Calculated properties

compound & space group & theory & result \\
\hline
C6H4BrCu2N5 & Cc & r²SCAN+rVV10 & electron effective mass m$_{n}$* (density of states) 8.1 m0; conduction band effective density of states N$_{c}$ at 300 K 5.7e+20 cm⁻³; energy separation between the two lowest conduction bands 0.00 eV; hole effective mass m$_{h}$* 5.2 m0; hole DOS mass m$_{dh}$ 5.8 m0; valence band effective density of states N$_{v}$ at 300 K 3.5e+20 cm⁻³ \\
Ca4Zn & P-421c & r²SCAN & EFG V$_{zz}$ (Ca) -2.09 ×10²¹ V/m²; electric field gradient asymmetry η at the calcium nucleus 0.15; magnitude of e²qQ/h at the Ca site 2.07 MHz; highest NQR transition frequency for Ca 0.442 MHz; EFG V$_{zz}$ (Zn) -0.79 ×10²¹ V/m²; electric field gradient asymmetry η at the zinc nucleus 0.00 \\
monoclinic V$_{2}$Pd$_{6}$Pt & No. 12 & r²SCAN & heat of formation -0.3 eV per atom \\
K2YBiTe4 & P2/m & r²SCAN+rVV10 & CBM effective mass 0.29 m0 \\